stannite CCdTS (I-42m, No. 121)
functional: DFT (r2SCAN)
lattice constant a: 5.582 angstrom
unit-cell parameter c: 10.88 angstrom
mass density: 4.764 g/cc
⟨d_NN⟩: 2.356 angstrom
mean Cu–neighbor distance (4 nearest neighbors): 2.311 angstrom
lab value: a = 5.586, c = 10.83 Å (298 K), density = 4.77 g/cm³ (tetragonal, calculated from X-ray cell)

tetragonal AlBaGaSe4 (P4/nbm, No. 125), +1.5% biaxial strain in the (001) plane, other dimensions held
functional: rVV10
theoretical E_g^dir: 1.912 eV

Sn3PbO8 (Pm)
functional: DFT (PBEsol)
polycrystalline longitudinal sound velocity: 4.843 km s⁻¹
aggregate shear-wave velocity V_S: 2.575 km s⁻¹
Debye temperature from elastic constants: 372.9 K

Sc4LiCu (Cmmm)
functional: hybrid DFT (HSE06)
magnetic moment per atom: 0.40 μB/atom

Ru2CoAl3 (P4/mmm)
functional: r2SCAN+rVV10
cell volume per atom: 12.6 Å^3/atom

In4AlAs5 (I-4m2)
functional: B3LYP
theoretical band-gap energy: 0.94 eV

tetragonal MnSi2W5 (P-4m2, No. 115)
functional: hybrid DFT (HSE06)
cell volume per atom: 14.1 Å^3/atom

tetragonal BaSe5Y2Zn (I4/mcm, No. 140)
functional: DFT (PBEsol)
effective mass of electrons: 0.37 m0

orthorhombic Cd5Te7Zn2 (Imm2, No. 44)
functional: DFT (PBEsol)
harmonic mean of the directional hole effective masses: 0.162 m0
arithmetic mean of the Voigt and Reuss shear moduli: 16.32 GPa
polycrystalline Young's modulus (Hill): 43.52 GPa
highest Γ-point phonon frequency of the simulation cell: 182.9 1/cm
Poisson's ratio ν_H in the Hill approximation: 0.333
polycrystalline longitudinal sound velocity: 3.344 km s⁻¹

orthorhombic AlRuTaTi (Pmmm, No. 47)
functional: DFT (PBEsol)
formation enthalpy: -0.36 eV atom⁻¹

tetragonal CdO2Zn (P4/mmm, No. 123), +3.6% uniaxial strain along [001]
functional: DFT (PBEsol)
theoretical band-gap energy: 0.00 eV

rhombohedral Al4As2PSb (R3m, No. 160)
functional: PET-OMAD-S (machine-learned potential)
remark: without LO-TO splitting
highest Γ-point phonon frequency: 417 1/cm

rhombohedral BaIrF6 (barium hexafluoroiridate(IV)) (R-3m, No. 166), +0.75% biaxial strain in the (11-20) plane
functional: SevenNet-l3i5 (machine-learned potential)
lowest zone-center optical phonon frequency (negative if imaginary): 16.36 1/cm

cubic AuInSn (F-43m, No. 216)
functional: LAK
cell volume per atom: 26.3 Å^3/atom

tetragonal FeNi2RuY4 (I4/mmm, No. 139)
functional: DFT (PBEsol)
lowest zone-center optical phonon frequency (negative if imaginary): 86.51 1/cm

tetragonal ClK2ORb (P4/mbm, No. 127)
functional: SevenNet-l3i5 (machine-learned potential)
cell volume per atom: 29.5 Å^3/atom

rhombohedral Cd4HgS3Te2 (R3m, No. 160)
functional: PET-OMat-S (machine-learned potential)
C44: 12.12 GPa
Poisson's ratio ν_H in the Hill approximation: 0.345
polycrystalline longitudinal sound velocity: 3.335 km s⁻¹
aggregate shear-wave velocity V_S: 1.620 km s⁻¹
Debye temperature from elastic constants: 174.1 K

cubic LaO6Ra2Ru (Fm-3m, No. 225)
functional: hybrid DFT (HSE06)
remark: not the ground state
magnetic moment per atom: 0.30 μB/atom

tetragonal AgBa2 (I4/mcm, No. 140)
functional: hybrid DFT (HSE06)
C33: 26.56 GPa
C44: 4.13 GPa
Poisson's ratio ν_H in the Hill approximation: 0.293
polycrystalline longitudinal sound velocity: 2.213 km s⁻¹
aggregate shear-wave velocity V_S: 1.197 km s⁻¹
Debye temperature from elastic constants: 111.0 K

tetragonal Co2Pd5Pt (I4/mmm, No. 139)
functional: PBEsol+DMFT
largest paramagnetic-state d-shell local moment at long times: 1.884 μ_B
instantaneous d-shell moment (maximum over sites): 1.995 μ_B

InGa3Al4P8 (R3m)
functional: TASK
harmonic mean of the directional hole effective masses: 0.424 m0

monoclinic O3PdTe (P21/m, No. 11), -1% biaxial strain in the (001) plane
functional: r2SCAN+rVV10
lowest zone-center optical phonon frequency (negative if imaginary): 86.49 1/cm

orthorhombic PdScYZn (Amm2, No. 38)
functional: hybrid DFT (HSE06)
theoretical band-gap energy: 0.00 eV

monoclinic Al2CuPdTa2 (C2/m, No. 12)
functional: SevenNet-0 (machine-learned potential)
B_0: 161 GPa